Calculated properties

gaseous As(OH)(OiPr)2, name: hydroxydiisopropoxyarsine | G0W0@ωB97X-D3(BJ)//ωB97X-D3(BJ) | binding energy of occupied level 7, counted from the highest, with levels of like energy grouped: 12.8 eV | binding energy of occupied level 8, counted from the highest, with levels of like energy grouped: 13.0 eV | binding energy of occupied level 9, counted from the highest, with levels of like energy grouped: 13.5 eV | binding energy of occupied level 10, counted from the highest, with levels of like energy grouped: 13.9 eV | binding energy of occupied level 11, counted from the highest, with levels of like energy grouped: 13.9 eV | binding energy of occupied level 12, counted from the highest, with levels of like energy grouped: 14.6 eV
gaseous Ge(OH)(dmap), name: (1-dimethylamino-2-propoxo)(hydroxo)germanium | G0W0@ωB97X-D3(BJ)//ωB97X-D3(BJ) | binding energy of occupied level 7, counted from the highest, with levels of like energy grouped: 12.9 eV | binding energy of occupied level 8, counted from the highest, with levels of like energy grouped: 13.8 eV | binding energy of occupied level 9, counted from the highest, with levels of like energy grouped: 14.3 eV | binding energy of occupied level 10, counted from the highest, with levels of like energy grouped: 14.7 eV | binding energy of occupied level 11, counted from the highest, with levels of like energy grouped: 14.8 eV | binding energy of occupied level 12, counted from the highest, with levels of like energy grouped: 15.8 eV
gaseous Rh(CO)3(NO), name: tricarbonyl(nitrosyl)rhodium | G0W0@ωB97X-D3(BJ)//ωB97X-D3(BJ) (remark: not checked against measurements) | binding energy of occupied level 7, counted from the highest, with levels of like energy grouped: 17.8 eV | binding energy of occupied level 8, counted from the highest, with levels of like energy grouped: 19.3 eV | binding energy of occupied level 9, counted from the highest, with levels of like energy grouped: 22.4 eV | binding energy of occupied level 10, counted from the highest, with levels of like energy grouped: 35.3 eV | binding energy of occupied level 11, counted from the highest, with levels of like energy grouped: 36.9 eV